DFT results

With B3LYP-D4/C-PCM, we obtain for Zr–O bond cleavage in Zr(OH)2F-OZr(OH)3 (a cluster model of ZrO2) by HF in aqueous solution (with 3 extra explicit water molecules and 1 M etchant, route where the new group first attaches to the metal) (remark: this method missed its lab check; another path, with a much lower barrier, may be taken instead; the metal has fewer neighbors than in many solids, so may react far more easily than its film; the metal may hold too few waters; ωB97M-V's barriers on metals are below measured ones; forms with a further bridge, which can be much lower, were left out) a free-energy increase ΔG at 25 °C between the two states identified by ωB97M-V as setting the barrier of 40.5 kJ/mol.

With B3LYP-D4/C-PCM, we obtain for the aqueous cleavage of the Si-As bond of SiH2(OH)-AsH2 (a cluster model of arsenic-doped silicon) by water (neat H₂O, direct path not via an adduct, 3 added explicit H₂O) (remark: this method missed its lab check) a free-energy increase ΔG at 25 °C between the two states identified by ωB97M-V as setting the barrier of 88.5 kJ/mol.

Calculations on the aqueous cleavage of the Si-N bond of SiCl(OH)2-NHSiH3 (a cluster model of nitride with leftover Cl) by F⁻ (3 further explicit waters, etchant at 1 mol/L, associative path) with B3LYP-D4/C-PCM (remark: this method missed its lab check; a lower path may exist; ωB97M-V's Si-N barriers are far below those from measured etch rates) yield a free-energy increase ΔG at 25 °C between the two states identified by ωB97M-V as setting the barrier of 80.2 kJ/mol.

Calculations on Si–N bond cleavage in Si(OH)3-NHBH2 (a cluster model of SiBN) by HF in aqueous solution (associative pathway, 3 additional explicit waters, etchant concentration 1 mol/L) with B3LYP-D4/C-PCM (remark: this method missed its lab check; ωB97M-V's Si-N barriers are far below those from measured etch rates) yield a free-energy increase ΔG at 25 °C between the two states identified by ωB97M-V as setting the barrier of 81.6 kJ/mol.

Calculations on the aqueous cleavage of the Si-C bond of Si(OH)2F-CH2SiH3 (a cluster model of SiC or SiCO) by HF2⁻ (3 further explicit waters, etchant at 1 mol/L, associative path) with B3LYP-D4/C-PCM (remark: this method missed its lab check) yield a free-energy increase ΔG at 25 °C between the two states identified by ωB97M-V as setting the barrier of 161.1 kJ/mol.

Calculations on Ga–As bond cleavage in GaCl2(H2O)-AsH2 (a cluster model of GaAs) by OH⁻ in aqueous solution (3 extra explicit H2O, [etchant] = 1 M, hydrolysis pathway) with B3LYP-D4/C-PCM (remark: this method missed its lab check; the metal has fewer neighbors than in many solids, so may react far more easily than its film; the metal may hold too few waters; ωB97M-V's barriers on metals are below measured ones) yield a free-energy increase ΔG at 25 °C between the two states identified by ωB97M-V as setting the barrier of 125.2 kJ/mol.

With B3LYP-D4/C-PCM, we obtain for the aqueous cleavage of the Ge-Ge bond of GeH3-GeH3 (a cluster model of germanium) by F⁻ (3 additional explicit water molecules, 1 M etchant, direct pathway without adduct formation) (remark: this method missed its lab check; ωB97M-V's barriers for Ge and SiGe are far above those from measured etch rates) a free-energy increase ΔG at 25 °C between the two states identified by ωB97M-V as setting the barrier of 161.4 kJ/mol.

With B3LYP-D4/C-PCM, we obtain for the aqueous cleavage of the In-O bond of In(OH)2(H2O)-OGa(OH)2(H2O) (a cluster model of an oxide of In, Ga, Zn or Sn, such as IGZO or ITO) by HCl (microsolvated by 3 additional H2O, c(preassociated etchant) = 1 mol/L, entering ligand first adds to the metal center) (remark: this method missed its lab check; the metal has fewer neighbors than in many solids, so may react far more easily than its film; the metal may hold too few waters; ωB97M-V's barriers on metals are below measured ones; forms with a further bridge, which can be much lower, were left out) a free-energy increase ΔG at 25 °C between the two states identified by ωB97M-V as setting the barrier of 34.6 kJ/mol.

Calculations on the cleavage of the Si–N bond of the silicon nitride cluster model Si(OH)3-NHSi(OH)3 by H3PO4 in aqueous solution (associative pathway, 3 additional explicit waters, etchant concentration 1 mol/L) with B3LYP-D4/C-PCM (remark: this method missed its lab check; ωB97M-V's Si-N barriers are far below those from measured etch rates) yield a free-energy increase ΔG at 25 °C between the two states identified by ωB97M-V as setting the barrier of 21.1 kJ/mol.

With B3LYP-D4/C-PCM, we obtain for the rupture of the Ge–H bond in GeH(GeH3)2-H (a cluster representing germanium) on reaction with OH⁻ in aqueous medium (1 further explicit water, etchant at 1 mol/L, direct path with no adduct) (remark: this method missed its lab check; with so few waters the separated reactants lie too high, so the etchant seems too reactive; ωB97M-V's barriers for Ge and SiGe are far above those from measured etch rates) a free-energy increase ΔG at 25 °C between the two states identified by ωB97M-V as setting the barrier of 102.3 kJ/mol.

Calculations on aqueous Sn–N bond cleavage by H2O2 (O–O bond intact) in the Sn(OH)3-NHSn(OH)3 cluster model of an oxidized tin nitride surface (with 3 extra explicit water molecules and 1 M etchant, route where the new group first attaches to the metal) with B3LYP-D4/C-PCM (remark: this method missed its lab check; a lower path may exist; the metal has fewer neighbors than in many solids, so may react far more easily than its film; the metal may hold too few waters; ωB97M-V's barriers on metals are below measured ones; forms with a further bridge, which can be much lower, were left out) yield a free-energy increase ΔG at 25 °C between the two states identified by ωB97M-V as setting the barrier of 102.4 kJ/mol.

With B3LYP-D4/C-PCM, we obtain for the F⁻-assisted Si–O hydrolysis step in the aqueous etching of SiO2 (modeled by the Si(OH)2F-OSiH3 cluster) (associative pathway, 3 additional explicit waters, etchant concentration 1 mol/L) (remark: this method missed its lab check) a free-energy increase ΔG at 25 °C between the two states identified by ωB97M-V as setting the barrier of 48.5 kJ/mol.

Calculations on the aqueous cleavage of the In-O bond of In(OH)2(H2O)-OZn(OH)(H2O)2 (a cluster model of an oxide of In, Ga, Zn or Sn, such as IGZO or ITO) by acid hydrolysis with H3O⁺ (3 further explicit waters, etchant at 1 mol/L, hydrolysis) with B3LYP-D4/C-PCM (remark: this method missed its lab check; the metal has fewer neighbors than in many solids, so may react far more easily than its film; the metal may hold too few waters; ωB97M-V's barriers on metals are below measured ones; forms with a further bridge, which can be much lower, were left out) yield a free-energy increase ΔG at 25 °C between the two states identified by ωB97M-V as setting the barrier of 43.5 kJ/mol.

Calculations on the aqueous cleavage of the Si-Si bond of Si(OSiH3)(SiH3)2-SiH3 (a cluster model of silicon under its native oxide) by water (3 further explicit waters, in pure water, associative path) with B3LYP-D4/C-PCM (remark: this method missed its lab check; a lower path may exist) yield a free-energy increase ΔG at 25 °C between the two states identified by ωB97M-V as setting the barrier of 122.3 kJ/mol.

Calculations on the wet chemical oxidation of the Ge-Si bond in SiGe (cluster model GeH(OH)2-SiH3) by aqueous H2O2 (stepwise oxidation mechanism, 3 additional explicit waters, etchant concentration 1 mol/L) with B3LYP-D4/C-PCM (remark: this method missed its lab check; ωB97M-V's barriers for Ge and SiGe are far above those from measured etch rates) yield a free-energy increase ΔG at 25 °C between the two states identified by ωB97M-V as setting the barrier of 86.1 kJ/mol.

Calculations on Si–O bond cleavage in Si(OH)3-OSiH3 (a cluster model of SiO2) by HF in aqueous solution (associative pathway, 3 additional explicit waters, etchant concentration 1 mol/L) with B3LYP-D4/C-PCM (remark: this method missed its lab check) yield a free-energy increase ΔG at 25 °C between the two states identified by ωB97M-V as setting the barrier of 63.8 kJ/mol.